Simulation summary

| Crystal | Case | Functional | Remark | Palladium-fluorine distance in the transition-state geometry, for the bond that forms [Å] | Pd-F distance at the transition state, a bond that the reaction breaks, shorter of two [Å] | r‡(Pd-F), longer of two cleaved bonds [Å] | Lower bound for the TS imaginary mode (magnitude) [cm^-1] |
|---|---|---|---|---|---|---|---|
| Pd(111) with 3.8×10¹⁴ F/cm² on its terrace | etch step *PdF + *F → PdF2(g) (the Pd is an adatom, and takes F from the terrace), periodic surface cell, 1.05 nm² in area | r2SCAN+rVV10 | r2SCAN+rVV10's magnetism here may be an artefact; the saddle may be that of another motion | 3.01 | 2.26 | 2.38 | 57 |